DFT results

| formula | functional | conduction-band offset (GaAs₀.₈₁₂₅P₀.₁₈₇₅ minus In₀.₁₈₇₅Al₀.₈₁₂₅As) [eV] | valence-band offset (In₀.₁₈₇₅Al₀.₈₁₂₅As minus GaAs₀.₈₁₂₅P₀.₁₈₇₅) [eV] | computed band gap of In₀.₁₈₇₅Al₀.₈₁₂₅As [eV] | computed band gap of GaAs₀.₈₁₂₅P₀.₁₈₇₅ [eV] |
|---|---|---|---|---|---|
| In0.1875Al0.8125As/GaAs0.8125P0.1875 on GaAs(001) | HSE06 + spin-orbit coupling | -0.0473 | -0.341 | 1.85 | 1.46 |